DFT results

Within r²SCAN, the carbon-titanium pair (CO–TiHf) in HfZrO₄ (space group No. 7) (polar orthorhombic phase, Hf and Zr in alternate (001) planes, charge +2, on the O site with 2 Hf at 2.04 to 2.13 Å and 1 Zr at 2.17 Å) (remark: such values missed their lab check) is found to have an O 1s binding energy shift from the defect-free crystal in the initial-state approximation, for one atom 3.2 Å from the defect centre (lower value of 2 site types at this distance) of 0.27 eV, an average initial-state O 1s core-level shift (CLS, binding-energy scale) from pristine bulk for 2 atoms in the shell 3.2 Å from the defect center, higher in value of the shell's 2 environments of 0.36 eV, a ΔE_B(O 1s) w.r.t. perfect bulk (initial-state approx., 1 atom, 3.4 Å from defect center) of 0.36 eV, an O 1s binding energy shift from the defect-free crystal in the initial-state approximation, for one atom 3.5 Å from the defect centre (lower value of 2 site types at this distance) of 0.23 eV, an initial-state ΔE_B(O 1s) w.r.t. perfect crystal (one atom at r = 3.5 Å from defect center, higher-valued of 2 site types at this r) of 0.48 eV and a ΔE_B(O 1s) w.r.t. perfect bulk (initial-state approx., 1 atom, 5.0 Å from defect center) of 0.47 eV.
The germanium-oxygen pair (Ge_Y–Oᵢ) in C-type Y₂O₃ (charge +1, on the Y site with 6 O at 2.25 to 2.33 Å) was studied in r²SCAN (remark: such values missed their lab check), where its ΔE_B(O 1s) w.r.t. perfect bulk (initial-state approx., 1 atom, 2.7 Å from defect center) equals -0.28 eV, its ΔE_B(O 1s) w.r.t. perfect bulk (initial-state approx., 1 atom, 3.6 Å from defect center) equals 0.23 eV and its mean initial-state O 1s binding energy shift of 2 atoms at 3.9 Å from the defect centre, relative to the pristine crystal equals 0.15 eV.
Within r²SCAN, Pd on Ga's site in β-Ga2O3 (space group C2/m) (charge +1, on the Ga site with 6 O at 1.94 to 2.07 Å) (remark: such values missed their lab check) is found to have an O 1s binding energy shift from the defect-free crystal in the initial-state approximation, for one atom 2.0 Å from the defect centre (lower value of 2 site types at this distance) of 0.88 eV, an average initial-state O 1s core-level shift (CLS, binding-energy scale) from pristine bulk for 5 atoms in the shell 2.0 Å from the defect center, higher in value of the shell's 2 environments of 1.14 eV and a ΔE_B(O 1s) w.r.t. perfect bulk (initial-state approx., 1 atom, 3.4 Å from defect center) of 0.42 eV.
Bi on La's site in hexagonal La2O3 (space group P-3m1) (charge +2, on the O site with 4 La at 2.37 to 2.45 Å) was studied in r²SCAN (remark: such values missed their lab check), where its ΔE_B(O 1s) w.r.t. perfect bulk (initial-state approx., 1 atom, 1.6 Å from defect center) equals -0.10 eV, its mean initial-state O 1s binding energy shift of 3 atoms at 2.2 Å from the defect centre, relative to the pristine crystal equals 0.97 eV, its oxygen 1s initial-state chemical shift in binding energy, referenced to the perfect lattice and averaged over the 3 atoms in the lower-valued of 2 distinct sets lying 3.8 Å from the centre of the defect equals 0.03 eV, its average initial-state O 1s core-level shift (CLS, binding-energy scale) from pristine bulk for 3 atoms in the shell 3.8 Å from the defect center, higher in value of the shell's 2 environments equals 1.09 eV and its ΔE_B(O 1s) w.r.t. perfect bulk (initial-state approx., 1 atom, 5.7 Å from defect center) equals 0.03 eV.
Within r²SCAN, F on O's site next to interstitial H in wurtzite BeO (space group P63mc) (charge -2) (remark: such values missed their lab check) is found to have a ΔE_B(O 1s) w.r.t. perfect bulk (initial-state approx., 1 atom, 4.4 Å from defect center) of -2.04 eV.
Within r²SCAN, Ge on Zr's site next to Ta on Zr's site in monoclinic ZrO2 (space group P21/c) (charge -1) (remark: such values missed their lab check) is found to have a ΔE_B(O 1s) w.r.t. perfect bulk (initial-state approx., 1 atom, 3.0 Å from defect center) of 0.13 eV, a ΔE_B(O 1s) w.r.t. perfect bulk (initial-state approx., 1 atom, 3.3 Å from defect center) of -0.64 eV, a ΔE_B(O 1s) w.r.t. perfect bulk (initial-state approx., 1 atom, 3.4 Å from defect center) of -0.48 eV, a ΔE_B(O 1s) w.r.t. perfect bulk (initial-state approx., 1 atom, 3.6 Å from defect center) of -0.11 eV, an O 1s binding energy shift from the defect-free crystal in the initial-state approximation, for one atom 3.7 Å from the defect centre (lower value of 2 site types at this distance) of -0.06 eV and an initial-state ΔE_B(O 1s) w.r.t. perfect crystal (one atom at r = 3.7 Å from defect center, higher-valued of 2 site types at this r) of 0.16 eV.
The lanthanum-hydrogen pair (La_Zr–Hᵢ) in zircon-type ZrSiO₄ (charge 0) was studied in r²SCAN (remark: such values missed their lab check), where its ΔE_B(O 1s) w.r.t. perfect bulk (initial-state approx., 1 atom, 1.3 Å from defect center) equals 1.77 eV, its ΔE_B(O 1s) w.r.t. perfect bulk (initial-state approx., 1 atom, 1.9 Å from defect center) equals -0.41 eV, its O 1s binding energy shift from the defect-free crystal in the initial-state approximation, for one atom 2.3 Å from the defect centre (lower value of 2 site types at this distance) equals -0.35 eV, its initial-state ΔE_B(O 1s) w.r.t. perfect crystal (one atom at r = 2.3 Å from defect center, higher-valued of 2 site types at this r) equals -0.05 eV, its O 1s binding energy shift from the defect-free crystal in the initial-state approximation, for one atom 3.0 Å from the defect centre (lower value of 2 site types at this distance) equals 0.13 eV and its initial-state ΔE_B(O 1s) w.r.t. perfect crystal (one atom at r = 3.0 Å from defect center, higher-valued of 2 site types at this r) equals 0.34 eV.
The carbon-magnesium pair (CO–MgAl) in alpha-Al₂O₃ (space group No. 167) (charge +1) was studied in r²SCAN (remark: such values missed their lab check), where its ΔE_B(O 1s) w.r.t. perfect bulk (initial-state approx., 1 atom, 3.0 Å from defect center) equals 0.57 eV, its ΔE_B(O 1s) w.r.t. perfect bulk (initial-state approx., 1 atom, 3.1 Å from defect center) equals -0.03 eV, its ΔE_B(O 1s) w.r.t. perfect bulk (initial-state approx., 1 atom, 3.3 Å from defect center) equals 0.50 eV, its ΔE_B(O 1s) w.r.t. perfect bulk (initial-state approx., 1 atom, 3.4 Å from defect center) equals 0.17 eV, its ΔE_B(O 1s) w.r.t. perfect bulk (initial-state approx., 1 atom, 4.7 Å from defect center) equals 0.68 eV and its ΔE_B(O 1s) w.r.t. perfect bulk (initial-state approx., 1 atom, 4.8 Å from defect center) equals 0.73 eV.